Computed values

| Compound | System | Method | ⁶⁹Ga nuclear quadrupole coupling eQV_zz/h [MHz] | N↑ − N↓ in the atom's Voronoi cell [electrons] |
|---|---|---|---|---|
| gallium nitride (GaN) | Sc on the Ga site complexed with a N interstitial, charge 0, spin 1/2, about C1 symmetry, nucleus: Ga with 4 N at 1.93 to 1.96 Å, 4.48 Å from the atom with the most spin | PBEsol on HSE06 geometries | 5.15 | 0.003 |